r2SCAN ΔSCF on r2SCAN+rVV10 geometries run on distorted, bare (100) slab of cubic TaN, N atom (bonded to H and 2 Si, and to Ta of the surface) of intact adsorbed SiMe3(NHSiMe3), coverage 0.65 per nm² (remark: its lab check passed, but had no case like this; the thin slab distorts; the surface is metastable, as it has a lower form; the slab is probably too thin, so it may be 0.4 eV off; at best metastable, as a reacted form is lower; the hole is probably overscreened in this small cell) finished: BE(N 1s) relative to the Fermi edge with single-line experimental calibration = 399.79 eV, XPS chemical shift of N 1s from the substrate component = 1.37 eV, screening component of the substrate-referenced nitrogen 1s binding-energy shift = 1.44 eV
PBEsol ΔSCF on r2SCAN+rVV10 geometries run on (0001) surface of β-Si3N4 with NH2 and NH coverages of 6.0 and 6.0 nm⁻², surface N atom (bonded to 2 H, and to O of the adsorbate; 1.1 Å above the adsorbate-free surface's top heavy atom) beside reacted O3 (split into O2 (on Si) and H2NO (with NH2 from the slab, with no bond to the surface)), coverage 0.67 per nm² (remark: its lab check passed, but had no case like this; other products may be lower; less sure, as electrons probably drifted into a level that the hole pulls down) finished: N 1s BE (vs. E_vac of the adsorbate-free surface, one-point calibration to experiment) = 405.09 eV, XPS chemical shift of N 1s from the substrate component = 4.54 eV
PBEsol ΔSCF on r2SCAN+rVV10 geometries run on clean Si-Co-Si trilayer-terminated CoSi2(111), N atom (bonded to 2 H and C, and to Si of the surface) of intact adsorbed MeNH2, coverage 0.91 per nm² (remark: its lab check passed, but had no case like this) finished: BE(N 1s) relative to the Fermi edge with single-line experimental calibration = 400.91 eV
PBEsol ΔSCF on r2SCAN+rVV10 geometries run on hydroxylated monoclinic ZrO2 (-111) facet with 4.5 μ-OH groups per nm², N atom (bonded to 2 C, and to Zr of the surface) of intact adsorbed pyridine, coverage 0.75 per nm² (remark: its lab check passed, but had no case like this) finished: N 1s BE (vs. E_vac of the adsorbate-free surface, one-point calibration to experiment) = 404.57 eV
r2SCAN ΔSCF on r2SCAN+rVV10 geometries run on α-quartz SiO2(0001) with 9.7 geminal silanols per nm², N atom (in C12H33HfN4; bonded to H, 2 C and Hf; donating an H bond to O) of reacted Hf(NEtMe)4 (turned into C12H33HfN4 (with H from the slab, on O)), coverage 0.70 per nm² (remark: its lab check passed, but had no case like this; other products may be lower) finished: N 1s BE (vs. E_vac of the adsorbate-free surface, one-point calibration to experiment) = 405.40 eV
RPBE ΔSCF on r2SCAN+rVV10 geometries run on O-covered Ir(111) (0.25 ML, fcc sites, 2×2), N atom (bonded to 2 C and Zr; N-C 1.45 Å, N-Zr 2.11 Å) of intact adsorbed ZrCp(NMe2)3, coverage 0.98 per nm² (remark: its lab check passed, but had no case like this; the hole is probably overscreened in this small cell; a charge-transfer final state, so the main line may lie higher) finished: BE(N 1s) relative to the Fermi edge with single-line experimental calibration = 397.34 eV
r2SCAN ΔSCF on r2SCAN+rVV10 geometries run on non-crystalline Al2O3 carrying 7.2 fluorine atoms per nm² of surface, N atom (bonded to 2 C, and to Al of the surface) of intact adsorbed pyridine, coverage 0.90 per nm² (remark: its lab check passed, but had no case like this; one small patch, and a learned potential made the glass; the surface is metastable, as it has a lower form) finished: N 1s BE (vs. E_vac of the adsorbate-free surface, one-point calibration to experiment) = 406.74 eV
r2SCAN ΔSCF run on monoclinic HfO2(010) sandwiched between TiN(001) electrodes with an excess of 3.7 O atoms/nm², N atom (bonded to 5 Ti at 2.08 to 2.17 Å and 1 Al at 2.28 Å; bonded to the added Al; 2.1 Å into the electrode from the electrode's outer plane) at Al on Ti's site (in the electrode's outer plane) in a stack (remark: atoms' shifts narrowly missed their lab check; one small model of the interface) finished: N 1s XPS peak position in binding energy (E_F = 0, calibrated to one measured peak) = 396.84 eV, N 1s XPS peak shift on the binding-energy scale, measured from the mean position inside the defect-free electrode = -0.32 eV
HSE06 ΔSCF on r2SCAN+rVV10 geometries run on bare amorphous InGaZnO4, N atom (bonded to 2 C and Hf, and to Ga of the surface) of intact adsorbed Hf(NMe2)4, coverage 0.86 per nm² (remark: its lab check passed, but had no case like this; one small patch, and a learned potential made the glass; partly dissociated, with a bond stretched by over 18%) finished: N 1s BE (vs. E_vac of the adsorbate-free surface, one-point calibration to experiment) = 404.19 eV
HSE06 ΔSCF run on amorphous InGaZn4O7 with an amorphous Al2O3 overlayer, added N atom (bonded to 2 Al at 1.84 to 1.94 Å, 1 Ga at 1.97 Å and 1 Zn at 2.00 Å; 1.2 Å into the amorphous Al2O3 from the interface) at an O vacancy with 2 N in place of 2 O beside it (charge +3; spin moment 1 μB; 1.3 Å into the amorphous Al2O3 from the interface) in a stack (remark: atoms' shifts narrowly missed their lab check; one small model of the interface; the mean of any spin-split line; includes a wider rearrangement of the stack; atoms move off their sites) finished: N 1s core-level binding energy referenced to the a-InGaZn4O7 VBM (calibrated against one experimental line) = 395.05 eV
PBEsol ΔSCF on r2SCAN+rVV10 geometries run on clean Si(100)-p(2×2) with buckled dimers, N atom (in C2H6N; bonded to 2 C, and to Si of the surface) of reacted Ta(NMe2)5 (split into C6H18N3Ta (on Si) and 2 × C2H6N (on Si)), coverage 0.85 per nm² (remark: its lab check passed, but had no case like this; other products may be lower) finished: N 1s BE (vs. E_vac of the adsorbate-free surface, one-point calibration to experiment) = 403.49 eV
HSE06 ΔSCF on r2SCAN+rVV10 geometries run on hydroxylated (-111) face of monoclinic-phase HfO2 bearing 2.3 terminal and 2.3 bridging OH groups per square nanometer, N atom (bonded to 3 C, and to Hf of the surface) of intact adsorbed NEt3, coverage 0.76 per nm² (remark: its lab check passed, but had no case like this) finished: N 1s BE (vs. E_vac of the adsorbate-free surface, one-point calibration to experiment) = 404.66 eV